DFT results

## A15 V₃Sb
r2SCAN results
computed band-gap energy: 0.00 eV
measured: band gap = 0 eV (A15, a metal, no gap)

## NaLaOTe (P4/nmm)
r2SCAN+rVV10 results
shear modulus G: 31 GPa
E: 78 GPa

## Ga₁₅TiSn₇IrO₄₀ (P1)
r2SCANh results
E_f: -1.95 eV atom⁻¹

## Sc₃Ti₅SbO₁₆ (C2/m), nonmagnetic calculation
r2SCAN results
ρ: 3.98 g/cm3
energy of cohesion: 6.59 eV atom⁻¹